Simulation summary

crystal	space group	case	theory	remark	result
H-passivated Si(100)-2×1 with each dimer atom bonded to one H	-	reaction Si-H* + Si3H8 → Si-SiH(SiH3)2* + H2, surface cell area 1.18 nm²	HSE06-D3(BJ)//r2SCAN+rVV10	r2SCAN+rVV10 missed its lab check on barriers	transition-state energy relative to the adsorbed state 2.26 eV; ETS relative to the separated reactants 1.59 eV
gaseous SnCl2(NCMe)	-	NCMe: acetonitrile	PBE0-D3(BJ)	-	d(Sn-Cl), centre to ligand 2.417 Å; d(Sn-N), centre to ligand 2.507 Å; IAO charge on the central Sn 0.77 e; central-atom Sn charge from Bader charge analysis 1.26 e
scission of CH3CHCHC* into CH2CHCHC* and H* on γ-TiAl(110) terminated by Al	-	-	harmonic transition-state theory on rev-vdW-DF2	this method missed its lab check on barriers	200 °C forward rate constant, log10(k/s⁻¹) 1.4; 300 °C forward rate constant, log10(k/s⁻¹) 3.3; 400 °C forward rate constant, log10(k/s⁻¹) 4.7; common logarithm of the rate constant of the back reaction in s⁻¹ per site, at 300 °C and unit coverages 1.9
amorphous SiO2 with 4.1 OH/nm²	-	band of the Si-O stretch of OH bonded to Si (mixed with the Si-O stretch of O bonded to Hf and Si; motion of the slab's own bonds; 2 modes per cell) at the reacting site after the step O-H* + O-Hf(C5H5)(NMe2)2* → (O)2Hf(C5H5)(NMe2)* + HNMe2 (earlier: HfCp(NMe2)3 binds at O-H and loses NMe2 as HNMe2), 1.5 nm² surface cell	r2SCAN+rVV10	such values missed their lab check in r2SCAN+rVV10; one small patch, and a learned potential made the glass; the product may have lower forms	ω_harm (intensity-weighted mean) 974 1/cm; ω_harm (D in place of H) 973 1/cm
bare α-Al2O3(0001)	-	band of the antisymmetric Si-C stretch of CH3 bonded to Si (mixed with the rock of CH3 bonded to Si; one mode per cell) at the reacting site after the step SiMe3(NMe2) → SiMe3* + NMe2*, 1.4 nm² cell	r2SCAN+rVV10	such values missed their lab check in r2SCAN+rVV10; the product may have lower forms	harm. freq. 678 1/cm
wurtzite CdSe	P63mc	C on Se's site	r2SCAN+rVV10 with HSE06 band edges	spin-orbit coupling matters here, and is left out	charge-state transition level (0/-1) referenced to the VBM 0.71 eV; charge-state transition level (0/-1) under the CBM 0.88 eV
amorphous Si2N2O (1.7 NH2/nm², 3.4 OH/nm², 3.4 NH/nm²)	-	reaction O-[C3H9Si]* + MoO2Cl2 → O-MoOCl2(O[C3H9Si])* at a full inhibitor layer of (dimethylamino)trimethylsilane (bound by SiMe3(NMe2) + H* → SiC3H9* + C2H7N; 2.5 per nm²), less one molecule per cell,, surface cell area 1.18 nm², p = 10 Pa	transition-state theory on HSE06-D3(BJ)//r2SCAN+rVV10	not checked against measurements; an unconfirmed saddle; its edge-sharing tetrahedra may be unusually reactive; one patch of a glass that a learned potential made; the slab has a lower form; with estimated vibrations	log10 of the forward rate constant from the adsorbed state (s⁻¹) at 400 °C -4.5
decomposition of adsorbed Mo(HF)(NH)F5 to adsorbed Mo(NH)F5 and HF over the Mo/N-terminated (001) surface of β-Mo2N	-	-	optB88-vdW//rev-vdW-DF2	this method puts whole depositions too far uphill; a bond is so stretched that an adsorbate may be little more than its pieces	ΔrE for separately adsorbed species -0.23 eV
atomic O adsorbed on fluorinated monoclinic HfO2(-111), with 18.3 F per nm²	-	coverage of 0.76 nm⁻²	r2SCAN+rVV10	the surface is metastable, as it has a lower form; a bond of the surface opens	adsorbate charge state from Bader charge analysis (net charge, electron gain negative) -0.67 e; vacuum level shift ΔE_vac due to adsorption -0.20 eV; adsorbate magnetic moment, Hirshfeld spin analysis, magnitude 0.00 μB
free-standing 1T-ZrS2 monolayer with Cr at the Zr site	-	-	dielectric-dependent range-separated hybrid r2SCAN	depends on the cell's size; one charge is never the lowest in HSE06 (negative U); such values missed their lab check	charge-state transition level (+1/0) referenced to the VBM 0.89 eV; charge-state transition level (+1/0) under the CBM 1.97 eV; (+1/0) charge transition level relative to the vacuum level -6.62 eV
the gas-phase dissociation ScFCl2⁺ → ScFCl⁺ + Cl	-	-	ωB97M-V//ωB97X-D3(BJ)	not checked against measurements	D(0 K) 1.36 eV
SiCl2(ads) on CoSi2(110) with Co/Si termination	-	-	detailed balance with unit sticking on rev-vdW-DF2	this method missed its lab check on binding energies	log10 of the rate constant for desorption in s⁻¹ at 200 °C -5.4; log10 of the rate constant for desorption in s⁻¹ at 300 °C -1.6; log10 of the rate constant for desorption in s⁻¹ at 400 °C 1.0
orthorhombic palladium monosilicide	Pnma	Pd_Si-V_Si pair	RPBE	the same calculation in r2SCAN missed its lab check on diffusion in compounds	Em along b 0.54 eV; total diffusion barrier along the b axis including defect formation, at stoichiometry and 300 °C 3.04 eV; diffusion barrier along [010] with the lowest metastable state along the pathway as the energy zero 0.32 eV
perovskite SrTiO3 with 1 Zr for Ti in 4 formula units	-	(001) film clamped to the lattice of SrMoO3, space group P1, pseudocubic axes a ≤ b	DFT-PBEsol	not checked against measurements; for one orientation of the dopants; the cell is polar, so this may be a frozen ferroelectric's response; omits the quantum motion that keeps real SrTiO3 non-polar; includes local shifts around the defects	ionic polarization calculated from formal charges 17.0 μC/cm²
gaseous ScH3	-	name: scandium trihydride	binary-encounter-Bethe (BEB) theory on Hartree-Fock orbitals with an ωB97M-V threshold	not checked against measurements; Hartree-Fock's electronic state may differ from DFT's	electron-impact total ionization cross section (TICS) at 12 eV 0.638 Å²; electron-impact total ionization cross section (TICS) at 15 eV 1.95 Å²; electron-impact total ionization cross section (TICS) at 20 eV 3.55 Å²; electron-impact total ionization cross section (TICS) at 30 eV 5.14 Å²; electron-impact total ionization cross section (TICS) at 50 eV 5.86 Å²; electron-impact total ionization cross section (TICS) at 70 eV 5.78 Å²
the reaction Ni(EtCp)* → Ni* + (EtCp)* on Ni(111)	-	-	rev-vdW-DF2	the saddle has no imaginary mode on a rigid slab; DFT didn't follow the whole path	length of the breaking Ni-C bond in the transition state 2.78 Å; transition-state net Bader charge of the adsorbate -0.30 e; change in forward activation energy on including zero-point energy -0.10 eV
a-InGaZnO4 model prepared by cooling at 270 K/ps	-	Ga atom (with a share of the trapped electrons; neighbours O at 1.85, 1.98, 2.02 and 2.20 Å; nearest metal In at 2.74 Å; 1.72 Å from the defect) at an O vacancy (charge 0; the missing O was bonded to 1 In, 2 Ga and 1 Zn; nearest metals In at 1.2 Å, Ga at 1.7 Å, Ga at 2.3 Å, Zn at 2.6 Å and In at 3.6 Å)	r2SCAN ΔSCF	not checked against measurements; a learned potential made the glass	ΔBE(Ga 2p) relative to the Ga mean in the defect-free film -0.34 eV
gaseous RhCl(CO)	-	name: carbonylchlororhodium	ωB97M-V//ωB97X-D3(BJ)	not checked against measurements; a ground state's spin is unsure	ionization energy without geometry relaxation 9.68 eV; ionization energy (adiabatic) 9.11 eV; vertical electron affinity EA_v 2.55 eV; electron affinity (adiabatic) 2.71 eV
bcc W(110) / 4 atomic planes of hcp Ti(0001) / hcp Ru(0001) junction	-	bottom-to-top order, 10:9:12 commensurate interface supercell (surface cells per layer), max. strain 3.8%, layer-to-layer twist of close-packed rows 0°, then 29°	DFT-PBEsol	the same calculation in r2SCAN missed its lab check; an idealized interface	work of adhesion (between the lower W and the Ti) 5.29 J/m²; interfacial adhesion energy between the Ti and the upper Ru 5.19 J/m2
bare Ru(0001)	-	reaction Ru(EtCp)2 → C14H17Ru* + H* (by C-H scission; Ru(EtCp)2 = bis(ethylcyclopentadienyl)ruthenium) at a full inhibitor layer of 1-hexyne (bound by BuCCH → C6H9* + ½ H2; 6.3 per nm²), less one molecule per cell,, 1.57 nm² cell, gas at 10 Pa	transition-state theory on rev-vdW-DF2//r2SCAN+rVV10	not checked against measurements; with estimated vibrations	Arrhenius activation energy of the reaction from the adsorbed state at 250 °C 2.58 eV; log10 of the forward rate constant from the adsorbed state (s⁻¹) at 250 °C -12.0; log10 of the reverse rate constant in s⁻¹ at 250 °C 11.9; log10 of the reaction probability at 250 °C -26.0
the reaction cyclo[CH2CH2CH2CH2CH2CH2CH2CH2]* → cyclo[CH2CH2CH2CH2CH2CH2CH2CH]* + H* on Si-terminated IrSi(011) (axes b < a < c)	-	-	optB88-vdW//rev-vdW-DF2	the same calculation in rev-vdW-DF2 missed its lab check	barrier height from the adsorbed reactant to the transition state 1.18 eV; transition-state energy referenced to the vapor-phase reactant 0.41 eV
Si substituting for Ti at the coincidence interface of C54 TiSi2(001) with bcc Ta(110)	-	substituting on the most compressed Ti site, one antisite atom per 1.18 nm², matched at 6:15 surface cells, rotated by 10.7°, Ta strained by 1.6% and 0.2%, with a the shortest axis and c the longest	DFT (r2SCAN)	not checked against measurements; an idealized interface, with no sites tried inside the Ta	energy change on moving the solute from a substitutional site in bulk TiSi2 to the segregation site -1.45 eV
an isolated pair of neutral H and Ti atoms	-	lowest electronic state found, relative to the separate atoms	scalar-relativistic r2SCAN	not checked against measurements; r2SCAN's free Ti atom has a configuration that isn't the lowest in CCSD(T)	pair potential V(r) at r = 1.4 Å -1.713 eV
interstitially incorporated K in amorphous MgSiO3	-	charge state +1, averaged over the lowest-energy site in each cell	DFT (r2SCAN)	this method missed its lab check; a learned potential made the glass	nearest-neighbor distance of K 2.54 Å
zinc-blende InP	F-43m	O on P's site, charge 0, spin 1/2, about Td symmetry, nucleus: P with 4 In at 2.55 to 2.58 Å, 4.09 Å from the atom with the most spin, mean of 12 alike	hybrid DFT (HSE06)	the isotropic part lacks core polarization	isotropic ³¹P hyperfine coupling constant 50.2 MHz; b(³¹P) (A∥ = a + 2b) 5.95 MHz
bare W(110) slab	-	reaction MoO2Cl2 → MoOCl2* + O* at a full inhibitor layer of butanethiol (bound by BuSH → C4H9* + S* + ½ H2; 2.7 per nm²), surface cell area 1.48 nm², p = 10 Pa	transition-state theory on r2SCAN+rVV10	not checked against measurements; from a constrained structure, not a true saddle; the inhibitors move aside, over an unknown barrier; with estimated vibrations	log10 of the reverse rate constant in s⁻¹ at 400 °C 12.9; log10 of the reaction probability at 400 °C 0.0
3C-SiC (F-43m) with Te on 6.25% of the Si sites (3.0×10²¹ cm⁻³)	-	periodic array of neutral dopants, at the undoped r2SCAN lattice, no spin-orbit coupling	HSE06 on r2SCAN geometries	not checked against measurements	doping-induced valence band edge shift (aligned at the host cores) -0.209 eV; Bloch spectral weight of the VB edge 97 %; Te character at the top of the valence band 1.9 %; CBM energy of the doped crystal relative to the pristine CBM, after alignment at the host cores -0.491 eV; remaining spectral weight at the bottom of the conduction band 97 %; percentage contribution of tellurium to the conduction band minimum (CBM) 18 %
surface-bound SiHCl on silicon-terminated Mo3Si(110)	-	-	optB88-vdW//rev-vdW-DF2	the same calculation in rev-vdW-DF2 missed its lab check; some starts fell apart, so it may be short-lived	formation energy (gas-phase references: SiH4, HCl, H2) -1.71 eV
CH3CH2CH2N(CH3)CH3(a) → CH3CHCH2N(CH3)CH3(a) + H(a) on NiSi(111)-Ni/Si	-	-	rev-vdW-DF2	this method missed its lab check	barrier height from the adsorbed reactant to the transition state 1.25 eV; transition-state energy referenced to the vapor-phase reactant -0.20 eV
initially unpassivated palladium (110) surface with chlorine adsorbed to an areal density of 18.7 atoms/nm²	-	reaction HCl(g) → Cl(surface) + 1/2 H2(g), 0.86 nm² supercell	RPBE//r2SCAN+rVV10	r2SCAN+rVV10 missed its lab check; a rebuilt layer, which a real surface needn't reach; its electronic state is in doubt; r2SCAN+rVV10's magnetism here may be an artefact	integral reaction energy at this coverage, averaged from zero coverage 0.14 eV
amorphous 1:1:2 indium-gallium-zinc oxide	-	Zn atom (bonded to 4 O; to 5 O without the defect; 2.33 Å from the defect) at an O vacancy holding one H (charge -1; as H on metal; the missing O was bonded to 1 In, 1 Ga and 2 Zn; nearest metals Zn at 2.0 Å, Ga at 2.0 Å, In at 2.1 Å, Zn at 2.3 Å and Zn at 3.4 Å)	DFT (r2SCAN)	such values missed their lab check; a learned potential made the glass; it may ionize in a larger cell; metals trap two of the electrons, and in HSE06 such forms are almost never as stable as charge +1	C_Q (e²qQ/h) of ⁶⁷Zn 23.2 MHz; asymmetry parameter η of the electric field gradient tensor 0.52
one Pb interstitial in porous carbon-doped oxide (SiCOH) with a methyl-to-Si ratio of 2/3	-	averaged over the lowest-energy site in each cell	DD-PBE0 on r2SCAN geometries	not checked against measurements; the glass is a bond-switching model	charge-state transition level (+2/+1) referenced to the VBM 4.24 eV; charge-state transition level (+1/0) referenced to the VBM 6.35 eV